Computed values

TaSn2PtS8 in P2/m, (001) in-plane biaxial strain of +1% by HSE06 (remark: doubtful: the average over energy may be far from the value at the Fermi level itself, and can even change the other way) → near-Fermi-level density of states (DOS, window half-width ≈ 0.4 eV) 0.173 states/eV per atom
ScCoBC in Pmc21 by r2SCAN+rVV10 → near-Fermi-level density of states (DOS, window half-width ≈ 0.4 eV) 0.565 states/eV per atom, total-energy difference E − E(ordered Pmm2) -45.50 meV per atom
W2Pb2S5Se3 in P3m1, at 2 GPa by r2SCAN+rVV10 → near-Fermi-level density of states (DOS, window half-width ≈ 0.4 eV) 0.395 states/eV per atom
ZrCr6Ge6 in P6/mmm, -2.25% [0001] uniaxial strain by PBEsol → near-Fermi-level density of states (DOS, window half-width ≈ 0.4 eV) 0.861 states/eV per atom, strain energy Es 8.608 meV per atom, uniaxial tensile stress (negative in compression) -8.951 GPa
W4GeC in P2/c by PBEsol → near-Fermi-level density of states (DOS, window half-width ≈ 0.4 eV) 0.518 states/eV per atom
Hf3ZrSb2As2 in P-3m1, +3% biaxial strain in the (10-10) plane, other dimensions held by r2SCAN-L (remark: doubtful: the average over energy may be far from the value at the Fermi level itself, and can even change the other way) → near-Fermi-level density of states (DOS, window half-width ≈ 0.4 eV) 0.333 states/eV per atom
ZrRhP in Pnma by r2SCAN+SOC → near-Fermi-level density of states (DOS, window half-width ≈ 0.4 eV) 0.233 states/eV per atom
Fe4PdPtB4 in P4/m, AFM, alternating (001) planes by r2SCAN-L → near-Fermi-level density of states (DOS, window half-width ≈ 0.4 eV) 0.721 states/eV per atom, max. atomic spin moment ms 2.312 μB
Ti4InP3 in P63/mmc by MVS → near-Fermi-level density of states (DOS, window half-width ≈ 0.4 eV) 0.500 states/eV per atom
Hf4ZrS9Te in P3m1, (0001) in-plane biaxial strain of +1% by optB88-vdW → near-Fermi-level density of states (DOS, window half-width ≈ 0.4 eV) 0.180 states/eV per atom
Zr4Ti4Ag3Hg in I4mm by r²SCAN → near-Fermi-level density of states (DOS, window half-width ≈ 0.4 eV) 0.806 states/eV per atom
CaCuP in Amm2 by r²SCAN → near-Fermi-level density of states (DOS, window half-width ≈ 0.4 eV) 0.228 states/eV per atom